Simulation summary

At the PET-OMat-S (machine-learned potential) level, HfZr6In (space group P-6m2) shows a C44 of 30.53 GPa, an isotropic Poisson ratio (VRH) of 0.342, a polycrystalline P-wave velocity of 4.229 km s⁻¹, a v_t (polycrystal) of 2.075 km s⁻¹ and a Debye temperature Θ_D from the average sound velocity of 244.0 K.

According to DFT (PBEsol), BaCa2Zn2CdIn (space group R3m, rhombohedral) (1/1 superlattice) has a D(E) averaged from about 0.4 eV below to about 0.4 eV above E_F of 0.682 states/eV per atom.

According to rigid-ion Morse (force field), tetragonal rutile tin dioxide has a B_0 of 214 GPa. In experiments on it, the bulk modulus is 212.3 GPa (rutile).

At the LAK level, ordered Ni3Si0.5Ge0.5 (space group Fm-3m, cubic) (1/1 superlattice) shows an average volume per atom of 11.2 Å^3/atom.